Calculated properties

We ran ωB97M-V/SMD//B3LYP-D4 on the second transition state for Al–O bond breaking in Al₂O₃ wet etching by aqueous F⁻ (cluster model AlCl₂(H₂O)-OAl(OH)₂(H₂O)) (3 further explicit waters, etchant at 1 mol/L, a path on which the metal first binds the new group; at this point: Al-O breaks) and found that its Al–O(leaving group) Wiberg bond index is 0.11, its central Al atomic charge (IAO) is 1.26 e and its IAO charge on the leaving O is -0.90 e.